| Formula | Space group | Method | Shear modulus [GPa] | Young's modulus [GPa] |
|---|---|---|---|---|
| Rh-Pd compound Rh2Pd13 | #164 | DFT (PBEsol) | 64 | 174 |
| magnesium platinum silicide (Mg2Pt5Si3) | #36 | r²SCAN+rVV10 | 46 | 127 |